Simulation summary

- OH-terminated α-cristobalite SiO2(101) with 4.9 single Si-OH groups per nm², band of the O-H stretch of hydrogen-bonded OH bonded to Hf and Si (one mode per cell) at the reacting site after the step O-HfCl3* + H2O2 → O-HfCl2(OOH)* + HCl (earlier: HfCl4 binds at O-H and loses Cl as HCl), supercell cross-section 1.6 nm²: rev-vdW-DF2 (remark: such values missed their lab check in r2SCAN+rVV10; the product may have lower forms) harmonic wavenumber 3316 cm-1